| Crystal | Space group | System | Method | Result |
|---|---|---|---|---|
| Ag7 O6 Ta1 | R3, rhombohedral | - | OFR2 | formation energy -0.74 eV/atom |
| Si2Te | Cmcm | at 2 GPa | optB88-vdW | density of states within about 0.2 eV of the Fermi level 0.187 states/eV per atom |